Simulation summary

| Compound | Space group | System | Functional | Remark | Result |
|---|---|---|---|---|---|
| tetragonal ordered InP0.25As0.25Sb0.5 | I-4 | +0.75% isotropic strain within the (001) plane | LDA | - | unit-cell edge length a 6.250 Å; cell length c 12.23 Å; density 5.624 g/cm³; average distance from each atom to its closest neighbor 2.621 Å; shortest As–neighbor distance in the first coordination shell 2.626 Å; first-shell As bond distance (max.) 2.626 Å |
| NaCl-type lanthanum monotelluride | - | - | PBEsol | - | density of states N(E) averaged over approximately EF ± 0.2 eV 0.572 states/eV per atom; ⟨vF⟩ 8.326 10⁵ m/s; G_VRH 22.13 GPa; VRH-averaged elastic modulus E 59.36 GPa; C11 161.4 GPa; C12 12.64 GPa |
| Al3GaBi4 | P-43m | - | PET-OMAD-S (machine-learned potential) | - | V/N 32.0 A^3/atom |
| aluminum orthophosphate tridymite | P63mc | -2.4% isotropic strain within the (0001) plane | PBE | doubtful | hole effective mass (harmonic mean over directions) 1.605 m_e; strain energy 14.21 meV per atom |